First-principles data

According to PET-MAD-S 1.6 (machine-learned potential), As$_{4}$B$_{4}$InN (space group R3m, #160) has a C44 of 67.58 GPa, a Poisson's ratio (Voigt–Reuss–Hill average) of 0.209, a polycrystalline longitudinal elastic wave velocity v$_{l}$ of 6.660 km s⁻¹, a polycrystalline shear wave velocity of 4.038 km s⁻¹ and a Debye temperature (elastic) of 549.5 K.